Task: estimate the r2SCAN+rVV10 result for the etch step F2(g) → F (on a further Si and a further Si) + F (on the site's own Si), with the surface's Si-Si parted (the first reaction of F2 near the Si-Si dimer bond of (*Si)2(*SiF)SiF; biaxially strained by +2%) on (2×1)-reconstructed Si(100) surface with each dimer atom capped by a single F (1.23 nm² cell) (remark: its k-points omit Γ, so the gap may be too wide).
Answer: highest occupied orbital energy of the initial slab on the absolute vacuum scale -6.90 eV and slab LUMO energy vs. vacuum before the reaction step -5.51 eV

Task: estimate the r2SCAN+rVV10 result for the etch step (*O)3SiF + ClF3(g) → (*O)2SiF2 + *OClF2 (ClF3 breaking the Si-O back bond) on α-cristobalite SiO₂(101) with a surface fluorine density of 4.9 nm⁻² (1.63 nm² cell).
Answer: highest occupied orbital energy of the initial slab on the absolute vacuum scale -9.39 eV, slab LUMO energy vs. vacuum before the reaction step -2.32 eV and difference in outward supercell dipole between the transition state and the starting surface (TS minus surface) 0.34 e Å